{"formula": "AgBGaNaO4", "sg": "I-4", "xc": "MACE-MPA-0 (machine-learned potential)", "single-crystal elastic constant C44 [GPa]": 63.66, "highest Γ-point phonon frequency of the simulation cell [cm⁻¹]": 815.5, "formation energy referenced to the I-4 phases of Ag2GaBO4 and Na2GaBO4 [meV/atom]": -10.15, "polycrystalline Poisson's ratio ν (Hill average)": 0.318, "longitudinal acoustic velocity (polycrystalline average) [km s⁻¹]": 5.782, "transverse sound velocity vt of the polycrystalline aggregate [km s⁻¹]": 2.985}
{"formula": "Ni2CuAl2", "sg": "R3m", "xc": "EAM (force field)", "remark": "doubtful: it relaxed to a cell whose proportions differ from the given one's by over 8%", "single-crystal elastic constant C44 [GPa]": 23.36, "polycrystalline Poisson's ratio ν (Hill average)": 0.327, "longitudinal acoustic velocity (polycrystalline average) [km s⁻¹]": 4.158, "transverse sound velocity vt of the polycrystalline aggregate [km s⁻¹]": 2.109, "Debye temperature ΘD from the average sound velocity [K]": 296.4}